DFT results

When a C atom (in a molecule with no bond to the surface; bonded to 3 H and C; one of 6 alike) of intact adsorbed 2,2,6,6-tetramethyl-3,5-heptanedione (enol) on hydroxylated α-Al2O3(0001), with 15.3 bridging OH per nm² (coverage 0.73 per nm²) is calculated with r²SCAN ΔSCF on r²SCAN+rVV10 geometries (remark: not checked against measurements), the core-level C 1s binding-energy shift (relative to C bonded to 3 H and C in gaseous Hthd, a mean over 6 such atoms) is -0.65 eV, the initial-state part of the C 1s shift (relative to C bonded to 3 H and C in gaseous Hthd, a mean over 6 such atoms) is 0.21 eV and the final-state (screening) part of the C 1s shift (relative to C bonded to 3 H and C in gaseous Hthd, a mean over 6 such atoms) is -0.86 eV.

We ran r²SCAN ΔSCF on r²SCAN+rVV10 geometries on a C atom (bonded to 3 H and N) of intact adsorbed HNEtMe on bare Mo(110) (coverage 0.89 per nm²) (remark: not checked against measurements) and found that its core-level C 1s binding-energy shift (relative to C bonded to 3 H and N in gaseous HNEtMe, after adding the adsorbate-free surface's work function) is -0.82 eV, its initial-state part of the C 1s shift (relative to C bonded to 3 H and N in gaseous HNEtMe, after adding the adsorbate-free surface's work function) is 1.65 eV and its final-state (screening) part of the C 1s shift (relative to C bonded to 3 H and N in gaseous HNEtMe, after adding the adsorbate-free surface's work function) is -2.47 eV.

We ran PBEsol ΔSCF on r²SCAN+rVV10 geometries on a C atom (in C4H10AlO3; bonded to 2 H, O and C) of the adsorbed product of the step O-AlEt2* + O3 → O-AlEt(CH2CH2-OOOH)* (earlier: AlEt3 monomer binds at O-H and loses Et as C2H6) on α-cristobalite SiO₂(101) surface with 4.9 single silanol groups per nm² (0.61 nm⁻² coverage) (remark: not checked against measurements; the product may have lower forms) and found that its carbon 1s core-electron binding energy shift (ΔCEBE) relative to the C site bonded to 3 H and one C in gaseous Al(C2H5)3 is 1.16 eV.

When a C atom (bonded to 3 H and N; one of 4 alike) of intact adsorbed SiMe2(NMe2)2 on β-Ga₂O₃ (010) surface without adsorbates (0.73 nm⁻² coverage) is calculated with HSE06 ΔSCF on r²SCAN+rVV10 geometries (remark: not checked against measurements; the surface is metastable, as it has a lower form; at best metastable, as a reacted form is lower), the C 1s BE shift referenced to C attached to 3 H and one N in BDMADMS vapor is 1.05 eV.

We ran HSE06 ΔSCF on r²SCAN+rVV10 geometries on a C atom (in C6H18HfN3; bonded to 3 H and N; one of 6 alike) of the adsorbed product of the step N-H* + Hf(NMe2)4 → N-Hf(NMe2)3* + HNMe2 on GaN(101̄0) fully covered with Ga-NH₂ and N-H groups (one NH₂ per top Ga, one H per top N) (1.01 nm⁻² coverage) (remark: not checked against measurements; the product may have lower forms) and found that its C 1s CLS referenced to C bonded to 3 H and N in free Hf(NMe2)4, average of 8 like atoms is -1.51 eV.

When a substitutional Ir impurity in diamond (C) (charge +1, atom: C with 4 C at 1.51 to 1.56 Å and 1 Ir at 2.59 Å, 2.6 Å from the defect) is calculated with PBEsol ΔSCF on r²SCAN geometries (remark: such values missed their lab check; one k-point can split like atoms by about 0.3 eV), the C 1s core-level shift relative to the perfect crystal is 0.83 eV.

When a C atom (bonded to H and 2 C, and to 2 W of the surface; one of 3 alike) of intact adsorbed HfCp(NMe2)3 on bare W(110) (coverage 0.88 per nm²) is calculated with PBEsol ΔSCF on r²SCAN+rVV10 geometries (remark: not checked against measurements; partly dissociated, with a bond stretched by over 18%), the core-level C 1s binding-energy shift (relative to C bonded to H, 2 C and Hf in gaseous HfCp(NMe2)3, after adding the adsorbate-free surface's work function) is -0.72 eV.

We ran HSE06 ΔSCF on r²SCAN+rVV10 geometries on a C atom (in C12H21O2Ti; bonded to 3 H and O; one of 2 alike) of the adsorbed product of the step O-H* + Ti(C5Me5)(OMe)3 → O-Ti(C5Me5)(OMe)2* + MeOH on hydroxylated (001) face of anatase-phase TiO₂ bearing 4.7 terminal OH groups per square nanometer (0.78 nm⁻² coverage) (remark: not checked against measurements; the real surface's full reconstruction is left out; the product may have lower forms) and found that its core-level C 1s binding-energy shift (relative to C bonded to 3 H and O in gaseous Ti(C5Me5)(OMe)3) is 0.02 eV.

When a C atom (in C10H31N5Ta; bonded to 3 H and N; one of 10 alike) of reacted Ta(NMe2)5 (turned into C10H31N5Ta (with H from the slab, on O)) on surface-hydroxylated m-ZrO₂(1̄11) (4.5 OH_br/nm²) (0.75 nm⁻² coverage) is calculated with HSE06 ΔSCF on r²SCAN+rVV10 geometries (remark: not checked against measurements; other products may be lower), the core-level C 1s binding-energy shift relative to C bonded to 3 H and N in gaseous Ta(NMe2)5 is -0.24 eV.

We ran PBEsol ΔSCF on r²SCAN+rVV10 geometries on a C atom (bonded to H and 2 C; one of 3 alike) of intact adsorbed pyridine on O(2×2)/Ru(0001) surface with hcp-site O at 1/4 ML coverage (0.99 nm⁻² coverage) (remark: not checked against measurements) and found that its core-level C 1s binding-energy shift (relative to C bonded to H and 2 C in gaseous pyridine, a mean over 3 such atoms, after adding the adsorbate-free surface's work function) is -0.88 eV.

When C on P's site next to a vacancy of P in zinc-blende InP (space group F-43m) (charge +2, atom: C with 4 In at 2.17 to 2.27 Å, part of the defect) is calculated with r²SCAN ΔSCF (remark: such values missed their lab check; one k-point can split like atoms by about 0.3 eV), the C 1s XPS chemical shift vs. C on the P site (q = -1) is 0.82 eV, the C 1s initial-state CLS vs. C_P (q = -1) is 0.83 eV and the core-hole screening contribution to the C 1s binding-energy shift with respect to substitutional C_P with charge -1 is -0.01 eV.

We ran r²SCAN ΔSCF on r²SCAN+rVV10 geometries on a C atom (in C7H9Ru; bonded to 3 C and Ru) of the adsorbed product of the step Ru(EtCp)2 → Ru(EtCp)* + EtCp* on clean (111) surface of iridium (0.98 nm⁻² coverage) (remark: not checked against measurements; the product may have lower forms) and found that its core-level C 1s binding-energy shift (relative to C bonded to 3 C and Ru in gaseous Ru(EtCp)2, after adding the adsorbate-free surface's work function) is 0.07 eV, its initial-state part of the C 1s shift (relative to C bonded to 3 C and Ru in gaseous Ru(EtCp)2, after adding the adsorbate-free surface's work function) is 2.19 eV and its final-state (screening) part of the C 1s shift (relative to C bonded to 3 C and Ru in gaseous Ru(EtCp)2, after adding the adsorbate-free surface's work function) is -2.12 eV.